Simulation summary

| crystal | space group | functional | total magnetic moment per atom [Bohr magnetons per atom] |
|---|---|---|---|
| BaNi6C2 | Fd-3m | r2SCAN+rVV10 | 0.00 |